| Formula | Space group | System | Method | Result |
|---|---|---|---|---|
| Ag2HgSiSe4 | I-42m | - | HSE06+D3 | calculated minimum direct energy gap 1.10 eV; calculated band-gap energy (incl. SOC) 1.03 eV; crystal density 6.38 g/cm³; energy above the convex hull of competing phases 27 meV atom⁻¹ |
| Sc4TlS2 | Cmcm | (011) surface plane | r²SCAN+rVV10 | surface energy 1.34 J m-2 |